First-principles data

* non-crystalline In–Ga–Zn oxide with [In]:[Ga]:[Zn] = 2:1:3, O atom (bonded to 2 In and 2 Zn; 2.39 Å from the defect) at interstitial H (charge -1; as a hydroxyl; nearest metals Ga at 2.4 Å, Zn at 2.5 Å, Zn at 2.5 Å, In at 2.5 Å and Zn at 2.6 Å): r2SCAN (remark: such values missed their lab check; a learned potential made the glass; it may ionize in a larger cell; metals trap two of the electrons, and in HSE06 such forms are almost never as stable as charge +1; includes a lasting rearrangement of the glass) nuclear quadrupole coupling constant C_Q of ¹⁷O 3.24 MHz, EFG asymmetry parameter η 0.74